Al2Ga3P2Sb3 [Cm]
functional: PET-OMat-S (machine-learned potential)
elastic Debye temperature: 310.0 K

8H-SiC, starting from the P63mc structure
functional: PBEsol
elastic Debye temperature: 1146 K
measured: SiC (3C, F-43m): Debye temperature 1200 K

CrMoN2 [P-3m1], P-3m1 order with 62% unlike pairs
functional: MACE-MPA-0 (machine-learned potential)
elastic Debye temperature: 746.3 K

AgTlSe2 [R3m]
functional: PET-OMat-S (machine-learned potential)
elastic Debye temperature: 136.5 K

IrRuGeSi [P4mm]
functional: PBEsol
elastic Debye temperature: 318.6 K

GaIn3As3Sb [Pm]
functional: PET-OMAD-S (machine-learned potential)
elastic Debye temperature: 227.1 K

AlScO3 [Cm]
functional: PBEsol
elastic Debye temperature: 587.1 K

AuIn2Sb3 [Imm2]
functional: r2SCAN
elastic Debye temperature: 113.5 K

ZnGeN2 [R-3m]
functional: PBEsol
elastic Debye temperature: 585.6 K

NaPb [P4/mmm]
functional: PBEsol
elastic Debye temperature: 159.9 K

ZnSiN2 [P3m1]
functional: PET-MAD-S 1.6 (machine-learned potential)
elastic Debye temperature: 702.3 K

CoMnS [F-43m]
functional: PBEsol
elastic Debye temperature: 251.8 K